Computed values

Formula	Symmetry	Functional	Total magnetic moment per atom [μ_B/atom]
Ba2ThZrO6	C2/m	r2SCAN	0.00